Task: estimate the r²SCAN result for an O atom (bonded to 1 Ga and 2 Zn; 3.21 Å from the defect) at an O vacancy holding two H (charge +2; as one H on metal and a hydroxyl; the missing O was bonded to 1 In, 1 Ga and 1 Zn; nearest metals Ga at 1.8 Å, In at 2.4 Å, Zn at 2.5 Å, Zn at 3.0 Å and Ga at 3.6 Å) in amorphous-phase InGaZnO4 (remark: not checked against measurements; a learned potential made the glass; without the cell's charged background, about 0.2 eV higher per unit of positive charge; with the core hole its sign may differ).
Answer: initial-state O 1s binding-energy shift (relative to its element's mean in the defect-free film) -0.17 eV and initial-state O 1s binding-energy shift (relative to the same atom without the defect) 0.28 eV